Calculated properties

[r²SCAN] Ta2Nb4CN5 (P-6m2), P substituting for N (site 1 of 3), 1 in 20: energy of substitution = 2.99 eV
[r²SCAN] rutile iridium dioxide, Pd on the Ir site (Pd_Ir), 1/8 substitution (remark: doubtful): energy of substitution = 1.50 eV
[HSE06] Si8C7Ge (Pmm2), N substituting for C (site 2 of 5), 1 in 14: energy of substitution = 0.14 eV
[PBEsol] Cs₂AgNbS₄ (P1̄, no. 2), Pb on the Ag site (Pb_Ag), 1/4 substitution: energy of substitution = 1.44 eV